Simulation summary

gaseous VH(OEt)3⁻, triplet, anion of: triethoxohydridovanadium | PBE0-D3(BJ)//ωB97X-D3(BJ) (remark: the singlet is spin-contaminated, so the true gap is probably about twice this) | electronic energy of the singlet relative to the triplet: 0.50 eV
gaseous Ni(OH)(dmamp), name: (1-dimethylamino-2-methyl-2-propoxo)(hydroxo)nickel | PBE0-D3(BJ)//ωB97X-D3(BJ) (remark: the singlet is spin-contaminated, so the true gap is probably about twice this) | electronic energy of the singlet relative to the triplet: 0.49 eV
gaseous Ni(OH)(hfac), name: (hexafluoroacetylacetonato)(hydroxo)nickel | r2SCAN-D4//ωB97X-D3(BJ) (remark: the singlet is spin-contaminated, so the true gap is probably about twice this) | electronic energy of the singlet relative to the triplet: 0.34 eV